Computed values

Crystal & Case & Theory & Remark & Result \\
\hline
amorphous Si2N2O surface terminated with 1.7 NH2, 3.4 OH and 3.4 NH groups per nm² & MoCl5 adsorbed on a full inhibitor layer of (dimethylamino)trimethylsilane (bound by SiMe3(NMe2) + H* → SiC3H9* + C2H7N; 2.5 per nm²), simulation cell cross-section 1.18 nm² & transition-state theory on HSE06-D3(BJ)//r²SCAN+rVV10 & not checked against measurements; its electronic state is in doubt; one patch of a glass that a learned potential made; the slab has a lower form; with estimated vibrations & log10(k_des/s⁻¹) for molecular desorption at 250 °C 12.8 \\
bare W(110) & HfCl4 adsorbed on a full inhibitor layer of isopropanol (bound by iPrOH → C3H7O* + ½ H2; 4.0 per nm²), 1.48 nm² cell & transition-state theory on optB88-vdW//r²SCAN+rVV10 & not checked against measurements; it binds more strongly between the inhibitors; rates may be too high at low temperature; with estimated vibrations & log10(k_des/s⁻¹) for molecular desorption at 150 °C 12.0; log10(k_des/s⁻¹) for molecular desorption at 250 °C 12.9 \\